DFT-r2SCAN run on Ba3Pt2Sn4 [C2/m] finished: volume-specific absorption cross-section σ_abs/V of a small sphere in H₂O (400–700 nm) = 18 μm²/μm³, volume-specific absorption cross-section σ_abs/V of a small sphere in H₂O (700–1350 nm) = 7.2 μm²/μm³